First-principles data

harmonic transition-state theory on rev-vdW-DF2 gives the reaction CH3CH(CH3)NC(CH3)(O)NCH(CH3)CH3* → iPr-amd* + O* on Co(0001) (iPr-amd: N,N'-diisopropylacetamidinate) (remark: this method missed its lab check on barriers) a log10 of the forward rate constant in s⁻¹ (200 °C) of 11.9, a log10 of the forward rate constant in s⁻¹ (300 °C) of 12.2, a log10 of the forward rate constant in s⁻¹ (400 °C) of 12.4 and a log10 of the backward rate constant in s⁻¹ (300 °C, per site at unit coverages) of -1.3.

r2SCAN+rVV10 predicts that HfCl4 adsorbed on a full inhibitor layer of acetic acid (bound by AcOH → C2H3O2* + ½ H2; 6.7 per nm²), less one molecule per cell, on clean copper (111) surface (1.48 nm² cell) (remark: not checked against measurements; the inhibitors move aside, over an unknown barrier) has a molecular adsorption energy (negative if bound) of -2.28 eV.

LAK on r2SCAN geometries gives an O atom (bonded to 1 In and 2 Ga; 2.74 Å from the defect) at an O vacancy holding one H (charge -1; as H on metal; the missing O was bonded to 2 Ga and 1 Zn; nearest metals Ga at 1.6 Å, Zn at 1.6 Å, Ga at 1.9 Å, Zn at 3.6 Å and Ga at 3.8 Å) in InGaZnO4 in the amorphous phase (remark: such values missed their lab check; a learned potential made the glass; metals trap two of the electrons, and in HSE06 such forms are almost never as stable as charge +1; includes a lasting rearrangement of the glass) a quadrupole coupling C_Q of ¹⁷O of 5.64 MHz.

GGA-PBEsol predicts that a 5-atom W cluster on α-cristobalite SiO2(101) with 4.9 F per nm² (lowest form found, unreacted with the surface) (remark: the same calculation in r2SCAN+rVV10 missed its lab check; a much lower form may have been missed; rests on an intact structure that is metastable against reacting with the surface) has an energy to detach one atom as an isolated adatom of 7.79 eV.

r2SCAN+rVV10 gives a free-standing (110) film of 8 cation layers cut from monoclinic (P21/c) ZrO2 (with 4 H2O taken up on each face per 39 Å² cell) (remark: not checked against measurements) a spacing between cation layers 1 and 2 (counted from the surface, mean of both faces) of 1.558 Å, a spacing between cation layers 2 and 3 (counted from the surface, mean of both faces) of 2.088 Å, a spacing between cation layers 3 and 4 (counted from the surface, mean of both faces) of 1.546 Å and a spacing between cation layers 4 and 5 (counted from the surface, mean of both faces) of 2.104 Å.

harmonic transition-state theory on RPBE//rev-vdW-DF2 gives the surface reaction Mo(PF3)6_ads → Mo(PF3)5_ads + PF3_ads over Mo(110) (remark: only an estimate, as no saddle converged; a reactant or product has no intact minimum; further bonds break past the saddle) a log10 of the reaction probability per collision from the gas (300 °C) of -28.6.

harmonic transition-state theory on rev-vdW-DF2 gives decomposition of surface-bound CN to atomic C and N on the silicon-terminated (111) facet of CoSi2 (remark: this method missed its lab check on barriers; the surface itself rearranges; a much lower path may exist) a log10 of the backward rate constant in s⁻¹ (300 °C, per site at unit coverages) of 6.9.

ωB97X-D3(BJ) predicts that gaseous Ni(dmap)⁺ (triplet, cation of: (1-dimethylamino-2-propoxo)nickel) has a Ni-O distance of 1.739 Å, a Ni-N distance of 1.975 Å and a N-Ni-O angle of 95 degrees.

HSE06 ΔSCF on r2SCAN+rVV10 geometries gives a C atom (bonded to 3 H and Ga) of gaseous methylgallium (GaMe) (isolated molecule) (remark: its lab check passed, but lacked some of these elements) a core-level C 1s binding energy (from the vacuum level, calibrated to one measured line) of 289.28 eV and a core-level C 1s binding-energy shift (relative to C bonded to 4 H in gaseous CH4) of -1.56 eV.

DD-PBE0 on HSE06 geometries predicts that an Os_i center in diamond cubic silicon (charge +1, spin 1/2, about D2d symmetry, nucleus: Si with 4 Si at 2.35 to 2.36 Å, 4.53 Å from the atom with the most spin, mean of 4 alike) (remark: sensitive to the k-mesh; the isotropic part lacks core polarization) has an isotropic ²⁹Si hyperfine coupling a of -22.2 MHz and an axial ²⁹Si hyperfine coupling b (A∥ = a + 2b) of -2.10 MHz.

PBE0-D3(BJ)//ωB97X-D3(BJ) predicts that gaseous MnMe(CO)3 (name: tricarbonyl(methyl)manganese) (remark: not checked against measurements; the double hybrid and the other functionals disagree; a ground state's spin is unsure) has a vertical electron affinity of 1.43 eV and an adiabatic electron affinity of 1.81 eV.

PBEsol ΔSCF on r2SCAN+rVV10 geometries gives a Mo atom (in F5Mo; bonded to 5 F, and to Ru of the surface) of the adsorbed product of the step MoF6 → MoF5* + F* on bare Ru(0001) (coverage 0.99 per nm²) (remark: its lab check passed, but had no case like this; its calibration, in a metal, may not carry over; the product may have lower forms; less sure for a transition metal in a compound) a core-level Mo 3d5/2 binding energy (from the Fermi level, calibrated to one measured line) of 229.87 eV.

CCSD(T)//ωB97X-D3(BJ) gives the gas-phase dissociative ionization e⁻ + Se(OH)(OMe) → Se(OMe) + OH⁺ + 2 e⁻ (remark: not checked against measurements) a thermochemical threshold energy at 0 K of 15.82 eV.

r²SCAN predicts that wurtzite-type GaN with lutetium substituted on 16.7% of the cation sites ((0001) film at -3% biaxial strain, one quasi-random Ga40Lu8N48 cell, single domain) (remark: not checked against measurements) has a piezoelectric constant e33 of 0.53 C/m², a piezoelectric constant e31 of -0.63 C/m², a piezoelectric constant e15 of -0.47 C/m² and a piezoelectric constant e31,f of a clamped film of -0.82 C/m².

transition-state theory on r2SCAN+rVV10 gives the reaction N-H* + CoCp2 → N-Co(C5H5)* + CpH (CoCp2 = bis(cyclopentadienyl)cobalt) on amorphous Si3N4 with surface densities of 4.3 NH2 and 4.3 NH per nm² (1.16 nm² cell, gas at 10 Pa) (remark: this method missed its lab check on sticking probabilities; a lower path may exist; a spin crossing wasn't calculated; its edge-sharing tetrahedra may be unusually reactive; one patch of a glass that a learned potential made; the slab has a lower form) a Arrhenius activation energy of the reaction from the adsorbed state (250 °C) of 1.33 eV, a log10 of the prefactor of the reaction from the adsorbed state in s⁻¹ (250 °C) of 11.4, a log10 of the rate constant of the reaction from the adsorbed state in s⁻¹ (250 °C) of -1.3, a log10 of the reverse rate constant in s⁻¹ (250 °C) of 5.9 and a log10 of the reaction probability per collision (250 °C) of -12.4.

r2SCAN with half a core hole predicts that an O atom (neighbours In at 2.08 Å (which has 5 O), In at 2.11 Å (5 O), In at 2.28 Å (6 O), In at 2.49 Å (6 O)) in amorphous In-Zn oxide (In:Zn = 1:1) (defect-free, quenched sample 1, 1 eV broadening, energy scale calibrated to ZnO's measured peak) (remark: such values missed their lab check; a learned potential made the glass) has an onset of the O K-edge absorption (where the cross-section reaches 0.25 Mb) of 531.01 eV, a centroid of the O K-edge absorption (over 528 to 548 eV) of 538.21 eV, a peak energy of the O K-edge absorption (1st of 3 peaks) of 532.8 eV, a peak energy of the O K-edge absorption (2nd of 3 peaks) of 537.7 eV and a peak energy of the O K-edge absorption (3rd of 3 peaks) of 539.7 eV.

r2SCAN+rVV10 gives polar orthorhombic HfO2 (space group Pca2₁) (stress-free, single domain, axis 1 the long one and 3 along the polarization as counted from fluorite) (remark: not checked against measurements) an elastic constant C44 of 99 GPa, an elastic constant C55 of 100 GPa and an elastic constant C66 of 143 GPa.

r2SCAN + T-matrix and Boltzmann transport predicts that Mo on Ga's site in zinc-blende GaAs (space group F-43m) (charge +1, 2 unpaired electrons, no free-carrier scattering, 1e20 defects/cm³) (remark: this method missed its lab check on dopants that give free carriers; the defect's scattering is probably a little low; leaves out scattering by the defect's spin or reorientation) has a mean phonon-defect scattering rate from the force-constant change alone (0.5 THz) of 0.018 ns⁻¹, a mean phonon-defect scattering rate from the force-constant change alone (1 THz) of 0.35 ns⁻¹, a mean phonon-defect scattering rate from the force-constant change alone (1.5 THz) of 2.6 ns⁻¹, a mean phonon-defect scattering rate from the force-constant change alone (2 THz) of 14 ns⁻¹, a mean phonon-defect scattering rate from the force-constant change alone (3 THz) of 25 ns⁻¹ and a mean phonon-defect scattering rate from the force-constant change alone (4 THz) of 4.0 ns⁻¹.

r2SCAN + T-matrix and Boltzmann transport gives a Pb_Mg center in rock-salt magnesium oxide (neutral) (remark: this method missed its lab check) a lattice thermal conductivity at 300 K (1e17 defects/cm³) of 53.7 W/(m K), a lattice thermal conductivity at 300 K (1e18 defects/cm³) of 53.0 W/(m K), a lattice thermal conductivity at 300 K (1e19 defects/cm³) of 49.1 W/(m K), a lattice thermal conductivity at 300 K (1e20 defects/cm³) of 33.9 W/(m K) and a lattice thermal conductivity at 300 K (1e21 defects/cm³) of 11.9 W/(m K).

ωB97M-V/SMD//B3LYP-D4 with no outer waters gives the aqueous equilibrium [WO3(OH)]⁻ + C3H4O4 ⇌ [WO2(C3H2O4)(OH)(H2O)]⁻ (ligand, in any protonation state: malonate) (remark: not checked against measurements, and ωB97M-V/SMD's mean absolute error on binding constants is 8.1 log units) a log10 of the equilibrium constant at 25 °C of 4.5 and a standard Gibbs energy of reaction at 25 °C of -25.6 kJ/mol.

rev-vdW-DF2 predicts that the reaction Ni(dmap)2* + H* → Ni(dmap)* + Hdmap* on Ni/Si-terminated NiSi(111) (Hdmap: 1-dimethylamino-2-propanol, dmap: 1-dimethylamino-2-propoxide) (remark: the saddle is only one stage's, and another may be higher; DFT didn't follow the whole path) has a Ni-O distance in the transition state (breaking bond) of 1.89 Å, a O-H distance in the transition state (forming bond) of 1.53 Å, a magnitude of the transition state's imaginary frequency (rigid slab) of 533 cm-1, a net Bader charge on the adsorbate in the transition state of -0.53 e and a zero-point correction to the forward barrier of -0.09 eV.

rev-vdW-DF2 gives *CH3CHCH2 → *CH2CHCH2 + *H over Rh(211) (remark: not checked against measurements) a reaction energy (each species adsorbed separately) of -0.47 eV.

r²SCAN gives S substituting for Al at the coincidence interface of NiAl(110) with O-terminated α-quartz SiO2(0001) (one solute atom per 1.74 nm², matched at 15:8 surface cells, rotated by 30°, SiO2 strained by 2.9% and 0.8%) (remark: this method missed its lab check; an idealized interface, with no sites tried inside the SiO2; the partner has distorted; a lower, rearranged form isn't counted; the conductor would break within itself first; the fracture surfaces are metastable; the bare oxygen-rich face may have a lower form) a Rice-Wang change in the work of separation per solute atom (negative if embrittling) (solute on the NiAl fracture surface) of -2.28 eV and a change in the work of separation per area (solute on the NiAl fracture surface) of -0.21 J/m².